Calculations on the (10-11) surface of nickeline (NiAs) (space group P63/mmc) (no spin) with DFT (PBEsol) (remark: perhaps lowered by a distortion) yield an E$_{surf}$ of 1.0 J/m2.